Crystal	Space group	Theory	Result
NbOI2Br	C2	r2SCAN+rVV10 shifted to the HSE06 gap	refractive index in the long-wavelength limit 2.60; clamped-ion dielectric permittivity ε(∞) 6.75; index of refraction at 589 nm 3.32; long-wavelength refractive-index anisotropy 0.301; Δn at 589 nm 0.782; E_onset (direct absorption, α = 1/μm) 1.95 eV
Ca2ZnSnO5	Cmc2_1, orthorhombic	r2SCAN shifted to the HSE06 gap	refractive index in the long-wavelength limit 1.89; clamped-ion dielectric permittivity ε(∞) 3.59; index of refraction at 589 nm 1.93; long-wavelength refractive-index anisotropy 0.032; Δn at 589 nm 0.032; V-number 33
double perovskite Ca2InTaO6	-	r2SCAN shifted to the HSE06 gap	refractive index in the long-wavelength limit 1.98; clamped-ion dielectric permittivity ε(∞) 3.92; index of refraction at 589 nm 2.02; long-wavelength refractive-index anisotropy 0.017; Δn at 589 nm 0.019; V-number 38
Cs4UGe8O20	P2_1/c, monoclinic	r2SCAN+U shifted to the HSE06 gap	refractive index in the long-wavelength limit 1.71; clamped-ion dielectric permittivity ε(∞) 2.91; index of refraction at 589 nm 1.73; long-wavelength refractive-index anisotropy 0.031; Δn at 589 nm 0.035; E_onset (direct absorption, α = 1/μm) 5.00 eV
dehydrated K-natrolite (K2Al2Si3O10)	-	r2SCAN shifted to the HSE06 gap	refractive index in the long-wavelength limit 1.51; clamped-ion dielectric permittivity ε(∞) 2.28; index of refraction at 589 nm 1.52; long-wavelength refractive-index anisotropy 0.004; Δn at 589 nm 0.004; V-number 78
Na3Ag3HgCl8	R-3m, rhombohedral	r2SCAN shifted to the HSE06 gap	refractive index in the long-wavelength limit 1.81; clamped-ion dielectric permittivity ε(∞) 3.29; index of refraction at 589 nm 1.85; long-wavelength refractive-index anisotropy 0.010; Δn at 589 nm 0.012; V-number 33
Ag2RhF8	C2/m	r2SCAN shifted to the HSE06 gap	refractive index in the long-wavelength limit 2.44; clamped-ion dielectric permittivity ε(∞) 5.97; index of refraction at 589 nm 4.18; long-wavelength refractive-index anisotropy 0.951; Δn at 589 nm 3.987; E_onset (direct absorption, α = 1/μm) 1.93 eV
CuRuBr6	C2/m	r2SCAN+rVV10 shifted to the HSE06 gap	refractive index in the long-wavelength limit 2.77; clamped-ion dielectric permittivity ε(∞) 7.65; index of refraction at 589 nm 2.38; long-wavelength refractive-index anisotropy 0.456; Δn at 589 nm 0.449; E_onset (direct absorption, α = 1/μm) 1.47 eV
Ba3Tb2O5Cl2	I4/mmm, tetragonal	r2SCAN shifted to the HSE06 gap	refractive index in the long-wavelength limit 1.87; clamped-ion dielectric permittivity ε(∞) 3.51; index of refraction at 589 nm 1.90; long-wavelength refractive-index anisotropy 0.003; Δn at 589 nm 0.003; V-number 41
C4H18Cl4MnN8O4	P2_1/c, monoclinic	r2SCAN+rVV10 shifted to the HSE06 gap	refractive index in the long-wavelength limit 1.64; clamped-ion dielectric permittivity ε(∞) 2.70; index of refraction at 589 nm 1.66; long-wavelength refractive-index anisotropy 0.162; Δn at 589 nm 0.171; V-number 49
hexagonal Na3P	P6_3/mmc, hexagonal	r2SCAN shifted to the HSE06 gap	refractive index in the long-wavelength limit 2.56; clamped-ion dielectric permittivity ε(∞) 6.56; index of refraction at 589 nm 2.91; long-wavelength refractive-index anisotropy 0.064; Δn at 589 nm 0.225; E_onset (direct absorption, α = 1/μm) 1.15 eV
CsPr(SO4)2	Pnna, orthorhombic	r2SCAN shifted to the HSE06 gap	refractive index in the long-wavelength limit 1.64; clamped-ion dielectric permittivity ε(∞) 2.69; index of refraction at 589 nm 1.65; long-wavelength refractive-index anisotropy 0.034; Δn at 589 nm 0.037; V-number 72
MgCoGaO4	P4122	r2SCAN+U shifted to the HSE06 gap	refractive index in the long-wavelength limit 2.02; clamped-ion dielectric permittivity ε(∞) 4.09; index of refraction at 589 nm 2.08; long-wavelength refractive-index anisotropy 0.007; Δn at 589 nm 0.008; V-number 25
Sr2MnAlO5	Ima2, orthorhombic	r2SCAN+U shifted to the HSE06 gap	refractive index in the long-wavelength limit 1.90; clamped-ion dielectric permittivity ε(∞) 3.61; index of refraction at 589 nm 1.96; long-wavelength refractive-index anisotropy 0.168; Δn at 589 nm 0.215; V-number 19
C12H8MnN2O4	C2/c, monoclinic	r2SCAN+rVV10 shifted to the HSE06 gap	refractive index in the long-wavelength limit 1.78; clamped-ion dielectric permittivity ε(∞) 3.16; index of refraction at 589 nm 1.82; long-wavelength refractive-index anisotropy 0.285; Δn at 589 nm 0.314; V-number 26
KTlB2Cl8	R-3, rhombohedral	r2SCAN+rVV10 shifted to the HSE06 gap	refractive index in the long-wavelength limit 1.75; clamped-ion dielectric permittivity ε(∞) 3.06; index of refraction at 589 nm 1.77; long-wavelength refractive-index anisotropy 0.000; Δn at 589 nm 0.001; V-number 42
SrNi2S4	P2_1/m, monoclinic	r2SCAN shifted to the HSE06 gap	refractive index in the long-wavelength limit 2.90; clamped-ion dielectric permittivity ε(∞) 8.42; index of refraction at 589 nm 3.59; long-wavelength refractive-index anisotropy 0.303; Δn at 589 nm 0.924; E_onset (direct absorption, α = 1/μm) 1.98 eV
AgCoRhF6	P312	r2SCAN+U shifted to the HSE06 gap	refractive index in the long-wavelength limit 1.70; clamped-ion dielectric permittivity ε(∞) 2.88; index of refraction at 589 nm 1.74; long-wavelength refractive-index anisotropy 0.033; Δn at 589 nm 0.030; V-number 19
Y2(SeO4)3	R-3c, rhombohedral	r2SCAN shifted to the HSE06 gap	refractive index in the long-wavelength limit 1.57; clamped-ion dielectric permittivity ε(∞) 2.45; index of refraction at 589 nm 1.58; long-wavelength refractive-index anisotropy 0.000; Δn at 589 nm 0.000; V-number 53
Na2CeGeSe4	P2/m, monoclinic	r2SCAN+rVV10 shifted to the HSE06 gap	refractive index in the long-wavelength limit 2.93; clamped-ion dielectric permittivity ε(∞) 8.57; index of refraction at 589 nm 3.20; long-wavelength refractive-index anisotropy 0.541; Δn at 589 nm 0.550; E_onset (direct absorption, α = 1/μm) 1.12 eV
Ca3Zr2O7	Cmcm	r2SCAN shifted to the HSE06 gap	refractive index in the long-wavelength limit 1.94; clamped-ion dielectric permittivity ε(∞) 3.76; index of refraction at 589 nm 1.98; long-wavelength refractive-index anisotropy 0.051; Δn at 589 nm 0.055; V-number 38
CuZnF5	P2_1/c, monoclinic	r2SCAN shifted to the HSE06 gap	refractive index in the long-wavelength limit 1.80; clamped-ion dielectric permittivity ε(∞) 3.25; index of refraction at 589 nm 1.90; long-wavelength refractive-index anisotropy 0.045; Δn at 589 nm 0.057; V-number 10
Rb7H5Se	Cmcm, orthorhombic	r2SCAN+rVV10 shifted to the HSE06 gap	refractive index in the long-wavelength limit 1.71; clamped-ion dielectric permittivity ε(∞) 2.93; index of refraction at 589 nm 1.78; long-wavelength refractive-index anisotropy 0.025; Δn at 589 nm 0.036; V-number 13
Ba2CrO4	P2_1/c, monoclinic	r2SCAN+U shifted to the HSE06 gap	refractive index in the long-wavelength limit 1.94; clamped-ion dielectric permittivity ε(∞) 3.75; index of refraction at 589 nm 1.98; long-wavelength refractive-index anisotropy 0.072; Δn at 589 nm 0.080; V-number 27
Na2MoO2F4·H2O	P2_12_12_1, orthorhombic	r2SCAN+rVV10 shifted to the HSE06 gap	refractive index in the long-wavelength limit 1.62; clamped-ion dielectric permittivity ε(∞) 2.63; index of refraction at 589 nm 1.65; long-wavelength refractive-index anisotropy 0.115; Δn at 589 nm 0.126; V-number 38
Cs4Rb3NaH8	R-3m, rhombohedral	r2SCAN+rVV10 shifted to the HSE06 gap	refractive index in the long-wavelength limit 1.69; clamped-ion dielectric permittivity ε(∞) 2.85; index of refraction at 589 nm 1.75; long-wavelength refractive-index anisotropy 0.003; Δn at 589 nm 0.003; V-number 14
C16H16O6	P-1, triclinic	r2SCAN+rVV10 shifted to the HSE06 gap	refractive index in the long-wavelength limit 1.75; clamped-ion dielectric permittivity ε(∞) 3.06; index of refraction at 589 nm 1.81; long-wavelength refractive-index anisotropy 0.408; Δn at 589 nm 0.479; V-number 17
TlCrF3	P4/mbm	r2SCAN+U shifted to the HSE06 gap	refractive index in the long-wavelength limit 1.86; clamped-ion dielectric permittivity ε(∞) 3.47; index of refraction at 589 nm 1.95; long-wavelength refractive-index anisotropy 0.069; Δn at 589 nm 0.122; E_onset (direct absorption, α = 1/μm) 2.66 eV
Rb3La2PrTe6	C2/m, monoclinic	r2SCAN+rVV10 shifted to the HSE06 gap	refractive index in the long-wavelength limit 2.43; clamped-ion dielectric permittivity ε(∞) 5.91; index of refraction at 589 nm 2.72; long-wavelength refractive-index anisotropy 0.152; Δn at 589 nm 0.264; E_onset (direct absorption, α = 1/μm) 2.71 eV
RbMoF6	Immm	r2SCAN+U shifted to the HSE06 gap	refractive index in the long-wavelength limit 1.39; clamped-ion dielectric permittivity ε(∞) 1.94; index of refraction at 589 nm 1.41; long-wavelength refractive-index anisotropy 0.010; Δn at 589 nm 0.009; E_onset (direct absorption, α = 1/μm) 5.78 eV
Sr2CoRuO6	C2/m, monoclinic	r2SCAN+U shifted to the HSE06 gap	refractive index in the long-wavelength limit 2.58; clamped-ion dielectric permittivity ε(∞) 6.64; index of refraction at 589 nm 2.99; long-wavelength refractive-index anisotropy 0.359; Δn at 589 nm 0.850; E_onset (direct absorption, α = 1/μm) 2.43 eV
KNpF4	Cmmm, orthorhombic	r2SCAN shifted to the HSE06 gap	refractive index in the long-wavelength limit 1.54; clamped-ion dielectric permittivity ε(∞) 2.36; index of refraction at 589 nm 1.55; long-wavelength refractive-index anisotropy 0.038; Δn at 589 nm 0.045; V-number 50